Computed values

formula & symmetry & case & functional & remark & result \\
\hline
MoC (molybdenum monocarbide) & P6̄m2, #187 & F bound to the Mo vacancy, V_Mo-trapped F, 5 Mo/4 C coordination, host C relaxed away from lattice sites, V_Mo formation counted, referenced to F₂(g) and pure Mo & r2SCAN+rVV10 on rescaled r2SCAN geometries & not checked against measurements & solution energy E_sol excluding zero-point energy 4.12 eV; solution energy including r2SCAN zero-point energy 4.15 eV \\
AuAl₂ (purple plague) & Fm3̄m, #225 & point defect Ga_Al, chemical-potential range limited by precipitation of the pure elements or by vacancies forming spontaneously, without other compounds as competing phases & RPBE on r2SCAN geometries & not checked against measurements & Ga impurity formation energy in the Au-rich limit, referenced to bulk Ga -0.28 eV; Ga impurity formation energy in the Al-rich limit, referenced to bulk Ga 0.35 eV \\
titanium aluminum nitride (Ti₂AlN) & P6₃/mmc, #194 & point defect In_Ti & PBEsol on r2SCAN geometries & not checked against measurements & In impurity formation energy, referenced to bulk In and bulk Ti 3.71 eV \\
one Ta interstitial in carbon-doped oxide (SiCOH) with one in four bridges being CH₂ & - & q = +1, E_F = E_g/2 above the VBM, average of the lowest-energy sites of all cells & DD-PBE0 on r2SCAN geometries & not checked against measurements; the glass is a bond-switching model & solution energy with a gas-phase Ta atom as reference -3.54 eV \\